First-principles data

r²SCAN+rVV10 gives the band of the C-C stretch of CH3 bonded to C (one mode per cell) at the reacting site after the step O-MoCl4* + AlEt3 → O-MoEtCl3* + AlEt2Cl (earlier: MoCl5 binds at O-H and loses Cl as HCl) on α-cristobalite SiO2(101) with 4.9 single silanols per nm² (1.6 nm² cell) (remark: such values missed their lab check in r2SCAN+rVV10; the product may have lower forms) a harmonic wavenumber of 991 cm-1.
r²SCAN ΔSCF on HSE06 geometries gives an Al atom (bonded to 4 O at 1.72 to 1.85 Å; 2.2 Å from the defect's centre; 2.2 Å into the amorphous Al2O3 from the interface) at an O vacancy (charge +2; 2.1 Å into the amorphous Al2O3 from the interface) in a stack of amorphous Al2O3 on an amorphous In3GaZn2O8 substrate (remark: atoms' shifts narrowly missed their lab check; one small model of the interface; includes a wider rearrangement of the stack; atoms move off their sites; the frozen core made Al's shifts 12% off in test molecules) a core-level Al 2p binding-energy shift (relative to the mean line inside the amorphous Al2O3 without the defect) of 0.77 eV.
DFT-HSE06 gives O_i defect in amorphous Ga-Zn oxide, cation ratio Ga:Zn = 5:1 (remark: a learned potential made the glass; not checked against measurements, and a related check on crystals missed) a standard deviation over sites of the transition level (0/-2) of 0.18 eV and a standard deviation over sites of the transition level above valence band (0/-2) of 0.17 eV.
r²SCAN+rVV10//rev-vdW-DF2 predicts that the reaction Si3H8* → SiH3SiH2* + SiH3* on Si-terminated NbSi2(10-12) precovered with 9.1 Cl per nm² (1.53 nm² cell) (remark: the same calculation in rev-vdW-DF2 missed its lab check on clean surfaces' barriers; the layer has a lower arrangement that the search missed; the surface itself rearranges; the layer rearranges into a higher form than its reference, and a lower one may exist; the search may have missed a lower arrangement of the layer; may include a further rebuilding of the surface; getting through the layer probably has a higher barrier; only an estimate, as no saddle converged; it binds differently on the clean surface; the clean surface's value is doubtful) has an energy of the transition state less that on the clean surface, both relative to the gas of 2.82 eV.
LAK on r²SCAN geometries gives a Zn atom (bonded to 4 O at 1.95 to 2.07 Å) (the lower in coupling of 2 such) in indium zinc oxide (amorphous, 1 In per 2 Zn) (quenched structure 6, no defects) (remark: such values missed their lab check; a learned potential made the glass; the sign means little, as η is near 1) a quadrupole coupling C_Q of ⁶⁷Zn of 16.3 MHz.
DFT-r2SCAN predicts that the (F_{O}–Zr_{Al}) defect complex in alpha-Al2O3 (net charge -2 e) (remark: such values missed their lab check) has an initial-state O 1s binding-energy shift from the perfect crystal (one atom 3.1 Å from the defect's centre, the 2nd highest in value of 3 sorts there) of -0.82 eV, an initial-state O 1s binding-energy shift from the perfect crystal (one atom 3.1 Å from the defect's centre, the highest in value of 3 sorts there) of -0.70 eV, an initial-state O 1s binding-energy shift from the perfect crystal (one atom 3.2 Å from the defect's centre) of -1.14 eV, an initial-state O 1s binding-energy shift from the perfect crystal (one atom 3.4 Å from the defect's centre) of -1.18 eV and an initial-state O 1s binding-energy shift from the perfect crystal (one atom 3.5 Å from the defect's centre) of -0.71 eV.
RPBE gives Ru in Fm-3m (under a constant hydrostatic pressure of 4 GPa, in tension along [100], other stresses relaxed, stress and strain counted from the hydrostatic state) (remark: past the first instability in r2SCAN) a true tensile stress (at 22.5% tensile strain) of 46.7 GPa, a true tensile stress (at 25% tensile strain) of 46.5 GPa, a true tensile stress (at 27.5% tensile strain) of 46.3 GPa, a true tensile stress (at 30% tensile strain) of 45.9 GPa and a true tensile stress (at 32.5% tensile strain) of 44.5 GPa.
one-shot HSE06 on r²SCAN+rVV10 orbitals and geometries predicts that an isolated slab with 6 metal-atom layers built from bulk P42/nmc HfO2 in the (001) orientation (indexing cell 3.6 Å × 3.6 Å × 5.2 Å, NH3 uptake of 1 per 25 Å² per side) (remark: not checked against measurements; the lowest empty level may be a vacuum state; the film left that phase as it relaxed, and what it became depends on the search; sensitive to the arrangement of H; the k-mesh can miss a band edge) has an electron affinity (mean of both faces) of 0.56 eV.
DFT-r2SCAN gives a C_{O} center in A-type La2O3 (N↑ − N↓ equivalent to 1 μB at q = +1 and 2 μB at q = 0, higher-lying local minimum at q = 0) (remark: one charge is never the lowest (negative U); the host also self-traps holes; such values missed their lab check) an emission width at 0 K (hole capture at charge 0) of 0.43 eV.
DFT-r2SCAN predicts that a Zn atom (bonded to 3 O and 1 H; to 4 O without the defect; 1.66 Å from the defect) at an O vacancy with one H 2.2 Å away (charge -1; as H on metal; the missing O was bonded to 2 In and 1 Zn; the metals nearest to the vacant site are Zn at 1.7 Å, In at 1.7 Å, In at 1.9 Å, Zn at 3.1 Å and Zn at 3.5 Å) in amorphous In-Zn oxide (In:Zn = 1:1) (remark: such values missed their lab check; a learned potential made the glass; it may ionize in a larger cell; metals trap two of the electrons, and in HSE06 such forms are almost never as stable as charge +1) has a quadrupole coupling C_Q of ⁶⁷Zn of 29.4 MHz and a field-gradient asymmetry η of 0.31.
DD-r²SCAN gives As on N's site next to Ca on Ga's site in wurtzite GaN in P63mc (in its lowest form at each charge) (remark: not checked against measurements) a lowest principal value of the elastic dipole (positive if it expands the crystal) (charge +1, Fermi level at the valence band top) of 22.2 eV, a middle principal value of the elastic dipole (positive if it expands the crystal) (charge +1, Fermi level at the valence band top) of 35.3 eV and a highest principal value of the elastic dipole (positive if it expands the crystal) (charge +1, Fermi level at the valence band top) of 42.6 eV.
HSE06 ΔSCF on r²SCAN+rVV10 geometries gives a C atom (bonded to 2 H, C and Al; C-C 1.54 Å, C-Al 1.97 Å; one of 2 alike) of intact adsorbed AlEt3 on β-Si3N4(0001) with 6.0 OH and 6.0 NH per nm² (coverage 0.67 per nm²) (remark: not checked against measurements; the surface is metastable, as it has a lower form) a core-level C 1s binding-energy shift (relative to C bonded to 2 H, C and Al in gaseous AlEt3) of -1.19 eV.
LAK on r²SCAN geometries gives bulk SiGe (F-43m) in which 1.56% of the germanium sites are occupied by manganese (impurity density 3.7×10²⁰ cm⁻³) (ordered alloy supercell, periodic charge-neutral doping, pristine r2SCAN lattice constants, SOC not included) (remark: not checked against measurements; its carriers are neither clearly free nor bound; the valence band edge is ill-defined) a calculated mean energy of the second-lowest majority-spin impurity band in the gap (above the valence band edge) of 0.39 eV, a calculated bottom of the second-lowest majority-spin impurity band in the gap (above the valence band edge) of 0.19 eV, a calculated top of the second-lowest majority-spin impurity band in the gap (above the valence band edge) of 0.58 eV, a filling of the second-lowest majority-spin impurity band in the gap of 5 %, a share on Mn of the second-lowest majority-spin impurity band in the gap of 25 % and a share on Mn's neighbors of the second-lowest majority-spin impurity band in the gap of 23 %.
DFT-HSE06 gives a Se_{C} center in cubic diamond (C) (N↑ − N↓ equivalent to 0 μB at q = 0 and 1 μB at q = -1, higher-lying local minimum at q = 0) (remark: such barriers missed their lab check, and real ones can be far lower) a classical capture barrier from the configuration-coordinate curves (electron capture at charge 0) of 0.02 eV and a Marcus capture barrier (electron capture at charge 0) of 0.02 eV.
DFT-r2SCAN gives Cr_Ge at the perfect screw dislocation in Ge in Fd-3m, no. 227 (Burgers vector 1/2⟨110⟩, line along ⟨110⟩, core structure: glide set, reconstructed with a double period, one defect per 16.1 Å of line) (remark: this method missed its lab check in Si) a binding energy to the dislocation (positive if they attract, Fermi level 0.05 eV above the valence band) of 0.92 eV and a binding energy to the dislocation (positive if they attract, Fermi level 0.15 eV above the valence band) of 1.02 eV.
r²SCAN with half a core hole gives an O atom (neighbours Ga at 1.94 Å (which has 4 O), Zn at 2.01 Å (4 O), Zn at 2.04 Å (4 O), Ga at 2.14 Å (4 O); 2.61 Å from the defect) at an O vacancy (charge 0; the missing O was bonded to 3 Ga; nearest metals Ga at 1.6 Å, Ga at 1.7 Å, Ga at 2.4 Å, Zn at 3.0 Å and Zn at 3.4 Å) in gallium zinc oxide (amorphous, 1 Ga per 1 Zn) (spectrum broadened by 1 eV, photon energies calibrated using the experimental ZnO peak) (remark: not checked against measurements; a learned potential made the glass) a peak cross-section of the O K-edge absorption (1st of 2 peaks) of 1.45 Mb and a peak cross-section of the O K-edge absorption (2nd of 2 peaks) of 0.82 Mb.